Computed values

Compound & Symmetry & Case & Theory & Remark & Result & observed \\
\hline
Hf2ZrSnSe8 & P3m1 & - & rVV10 & without LO-TO splitting & ω_max(Γ) 245 cm^-1 & - \\
Ni1 Rh4 & Immm & - & r²SCAN & - & volume 13 Å³/atom & - \\
Cu2 La1 Pt2 & P4/mmm & - & HSE & - & lowest zone-center optical phonon frequency (negative if imaginary) 57.71 cm^-1 & - \\
S3 Se3 Sn5 Zn1 & R3 & - & GGA-PBEsol & - & volume 30 Å³/atom & - \\
Co4 Sc1 Zn1 & F-43m & +4.5% axial strain in the [111] direction & r²SCAN & - & volume 13 Å³/atom & - \\
C3 Hf2 Ti1 & I4/mmm & - & BEEF-vdW & - & electronic density of states near the Fermi level (within about 0.2 eV) 0.139 states/eV per atom & - \\
Mo1 Ta3 W2 & P4/mmm & - & GGA-PBEsol & - & volume 16 Å³/atom & - \\
ZrTiTe4 & P2/m & +1.8% shear strain between [010] and [100] & r²SCAN+D3(BJ) & - & strain-induced change in total energy 0.451 meV atom⁻¹; τ_shear 0.290 GPa & - \\
ordered HgBr1.5I0.5 & Cm & under an applied pressure of 1 GPa & HSE06+D3 & - & maximum first-shell Hg–neighbour separation r_max 2.641 Å; volumetric strain -11.18 % & - \\
Cd1 Ge2 Se1 Te2 & P3m1 & - & LDA & without LO-TO splitting & ω_max(Γ) 171 cm^-1 & - \\
rock-salt SiC & Fm-3m & - & r²SCAN & - & calculated density 4.072 g/cm³; average nearest-neighbor distance ⟨d_NN⟩ 2.015 Å; a-axis length 4.029 Å; minimum distance from Si to any other atom 2.015 Å & SiC (phase not stated): density 3.2 g/cm³ (fiber) \\
Cu1 In3 Sb2 Te2 & P-4m2 & -3% axial strain in the [100] direction & BEEF-vdW & - & strain-induced change in total energy 4.807 meV atom⁻¹; axial stress under uniaxial loading (tensile positive) -1.494 GPa & - \\
Cu2 Sn2 Zr1 & I4/mmm & - & WC & - & electronic density of states near the Fermi level (within about 0.2 eV) 0.420 states/eV per atom & - \\
3R-LaCuO2 & - & - & GGA-PBEsol & - & lowest zone-center optical phonon frequency (negative if imaginary) 112.8 cm^-1 & - \\
ordered HgAs0.25P1.75 & P1 & - & r²SCAN & - & volume 24 Å³/atom & - \\
TaO & R-3m & - & LDA+SOC & - & electronic density of states near the Fermi level (within about 0.2 eV) 0.414 states/eV per atom; mean Fermi speed 7.746 10⁵ m/s & - \\
Pt1 Ta2 W1 & P4/mmm & - & r²SCAN & - & electronic density of states near the Fermi level (within about 0.2 eV) 0.757 states/eV per atom; mean Fermi speed 3.965 10⁵ m/s & - \\
Br1 Na2 O6 Sc1 & R-3 & lattice parameters set to Na2ScO6I values & HSE & - & lowest zone-center optical phonon frequency (negative if imaginary) 57.17 cm^-1 & - \\
WIr2Rh & Cmcm & - & BEEF-vdW & - & volume 15 Å³/atom & - \\
ordered Mg0.75Zn0.25O & C2/m & under an applied pressure of 1.5 GPa & GGA-PBEsol & - & volume 9 Å³/atom & - \\
Ba1 Bi1 O6 V1 & P312 & - & PET-OMAD-S (machine-learned potential) & - & C44 29.09 GPa; Poisson's ratio from the Hill-averaged bulk and shear moduli 0.338; polycrystalline longitudinal sound velocity 4.526 km s⁻¹; v_t (polycrystal) 2.241 km s⁻¹; Debye characteristic temperature from elastic data 300.2 K & - \\
BeCdO2 & I-42d & - & r²SCAN & - & a-axis length 4.665 Å; length of lattice vector c 7.679 Å; calculated density 6.097 g/cm³; average nearest-neighbor distance ⟨d_NN⟩ 1.804 Å; shortest Be–neighbor distance in the first coordination shell 1.663 Å; maximum first-shell Be–neighbour separation r_max 1.663 Å & - \\
Co3 Ir1 Pt8 & C2/m & - & PBEsol+DMFT & - & max. long-lived d moment (PM state) 1.426 μ_B; instantaneous d-shell moment (maximum over sites) 1.855 μ_B; quasiparticle mass enhancement 1/Z 2.314 & - \\
Ag1 Ga1 Zr4 & I422 & - & r²SCAN & - & volume 21 Å³/atom & - \\